DFT results

Q: What does r2SCAN give for SrY2Au2 intermetallic in P4/mbm, No. 127?
A: The intensity reflection coefficient at 450 nm is 51 %, the intensity reflection coefficient at 550 nm is 58 %, the intensity reflection coefficient at 633 nm is 62 % and the intensity reflection coefficient at 650 nm is 63 %.

Q: What does r2SCAN+rVV10 give for the barium lanthanum gallium selenide Ba2LaGaSe5 in Cmc2_1, No. 36?
A: The volume is 30 Å³/atom.

Task: estimate the r2SCAN+rVV10 result for Na4Er3YSe8 in R-3m (remark: 4f levels left out).
Answer: calculated E_gap 2.2 eV

Task: estimate the r2SCAN result for Ti3Cr2Ga6 intermetallic in Pmmn, No. 59.
Answer: worst-axis resistivity scaling figure of merit ρ_0 × λ 31.3 ×10⁻¹⁶ Ω m²

Q: What does r2SCAN give for MnFe3 intermetallic in I4/mmm, No. 139?
A: The formation energy from the elements is 0.1 eV per atom.

Q: What does r2SCAN+rVV10 give for InTe in Pm-3m?
A: The B_0 is 46 GPa.
As measured, InTe (Pm-3m) has a bulk modulus of 90.2 GPa (8-coordinate, high-pressure phase).

Q: What does r2SCAN give for Mg2CoSn2 intermetallic in C2/c, No. 15?
A: The highest spin moment in any atom-centred sphere is 1.01 μ_B.

Q: What does r2SCAN+rVV10 give for the silver tin antimonide AgSn2Sb2 in C2/m, No. 12?
A: The total DOS at the Fermi energy calculated with SOC is 0.34 per eV per atom.

Task: estimate the HSE06 result for LaAgOTe in P4/nmm, No. 129.
Answer: calculated lowest direct bandgap 2.40 eV, calculated band gap with SOC 2.14 eV and calculated min. direct gap (incl. SOC) 2.14 eV

Q: What does r2SCAN+rVV10 give for RbCdCl2F in P4/mmm?
A: The formation energy from the elements is -2.1 eV per atom.

Q: What does r2SCAN give for Ba2Mg3In4Al intermetallic in P-4m2, No. 115?
A: The minimum magnesium–indium bond distance d_min is 2.89 angstrom, the minimum indium–aluminum bond distance d_min is 2.90 angstrom and the minimum barium–indium bond distance d_min is 3.66 angstrom.

Task: estimate the r2SCAN result for YInGaSn intermetallic in Pmmm, No. 47.
Answer: imaginary part of the interband dielectric function at 3 eV 14 and imaginary part of the interband dielectric function at 5 eV 6.5

Q: What does HSE06 give for the strontium indium niobium oxide SrInNbO5 in C2/c, No. 15?
A: The calculated E_gap is 4.2 eV.

Task: estimate the r2SCAN+rVV10 result for IrTeSe in P3m1, No. 156.
Answer: orbital-resolved DOS at E_F for Ir 5d (eV⁻¹ per Ir atom) 0.63, orbital-resolved DOS at E_F for Te 5s (eV⁻¹ per Te atom) 0.016, orbital-resolved DOS at E_F for Te 5p (eV⁻¹ per Te atom) 0.55 and orbital-resolved DOS at E_F for Se 4p (eV⁻¹ per Se atom) 0.68

Q: What does r2SCAN give for the cesium titanium oxide Cs6Ti2O7 in P2_1/c, No. 14?
A: The minimum titanium–oxygen bond distance d_min is 1.80 angstrom and the minimum cesium–oxygen bond distance d_min is 2.96 angstrom.

Task: estimate the r2SCAN+rVV10 shifted to the HSE06 gap result for the barium magnesium antimonide Ba2MgSb2 in Ibam, No. 72.
Answer: calculated optical absorption onset relative to E_g 0.08 eV, optical absorption edge at 10 μm⁻¹ (direct transitions only) 2.00 eV, α_direct at λ = 589 nm 11 per μm and ideal PCE at 0.5 μm absorber thickness (direct transitions only) 30.0 %

Q: What does r2SCAN give for the barium bismuth rhodium oxide Ba3BiRh2O9 in P-3m1, No. 164?
A: The 4d-projected electron count per Rh site in the occupied bands is 6.9, the band center ε_4d − E_F of occupied Rh states is -3.86 eV, the 2p-projected electron count per O site in the occupied bands is 5.1 and the band center ε_2p − E_F of occupied O states is -3.14 eV.

Q: What does r2SCAN+U+rVV10 give for MnC4H4O4·4H2O in P-1, No. 2?
A: The electron band mass is 2.60 m₀.

Task: estimate the r2SCAN result for Ti4Sb2N in I4/mmm, No. 139.
Answer: bare plasma frequency ω_pl 2.45 eV, rms band velocity at the Fermi level 2.49 ×10⁵ m/s, electrical resistivity times electron MFP 21.8 ×10⁻¹⁶ Ω m², lowest Drude plasma frequency 1.66 eV, Drude plasma energy (maximum over directions) 2.76 eV and ρ_0λ along the best axis 17.3 ×10⁻¹⁶ Ω m²

Task: estimate the r2SCAN result for the zirconium ruthenium boride ZrRuB4 in Pbam, No. 55.
Answer: B–B nearest-neighbor distance 1.69 angstrom, minimum ruthenium–boron bond distance d_min 2.21 angstrom and minimum zirconium–boron bond distance d_min 2.55 angstrom

Task: estimate the r2SCAN result for BaAu2Ga6 in P4/mmm.
Answer: formation energy from the elements -0.3 eV per atom

Task: estimate the r2SCAN result for ScHf5Zr3 in P63/mcm.
Answer: Bader partial charge averaged over Sc sites 1.34 e, Bader partial charge averaged over Hf sites -0.23 e and Bader partial charge averaged over Zr sites -0.07 e

Q: What does r2SCAN give for the zirconium silicide Zr8Si in I4/mmm, No. 139?
A: The calculated E_gap is 0.0 eV.

Task: estimate the r2SCAN+U shifted to the HSE06 gap result for the lanthanum nickel oxide La2Ni2O5 in C2/c, No. 15.
Answer: n(0) 2.27, electronic dielectric constant 5.16, refractive index at a wavelength of 589 nm 2.38, Δn(λ → ∞) 0.077, optical birefringence at 589 nm 0.109 and reciprocal dispersive power 14